Computed values

PBEsol+U+V (U and V by linear response) run on triclinic V4LiO10 (P-1), element: V finished: maximum local magnetic moment (PBEsol+U+V) = 0.68 μ_B
PBEsol+U+V (U and V by linear response) run on orthorhombic VGa2O4 (Imma), element: V finished: maximum local magnetic moment (PBEsol+U+V) = 2.22 μ_B